Q: What does MACE-MPA-0 (machine-learned potential) give for Fe1 Hf1 In1 Rh1 (space group #216)?
A: The cell volume per atom is 16.3 Å^3/atom.